Calculated properties

When C9H21P (P-1, No. 2) is calculated with r2SCAN+rVV10, the me* (DOS) is 2.9 m_0, the effective density of states for electrons at T = 300 K is 1.2e+20 per cm³, the ΔE to next CB is 0.12 eV, the mh is 3.1 m_0, the hole DOS effective mass is 7.1 m_0 and the valence-band effective DOS at 300 K is 4.7e+20 per cm³.